Simulation summary

DFT (PBEsol) predicts that the (110) surface of PdTl2Cl6 [Fm-3m] (13.7 Å film) has an EA of 6.11 eV.
SevenNet-l3i5 (machine-learned potential) predicts that PbSnPd2F12 [R-3m] (remark: doubtful: the cell and its end members may not have kept one structure) has a mixing enthalpy with respect to R-3m PdPbF6 and R-3m PdSnF6 of -0.198 meV/atom.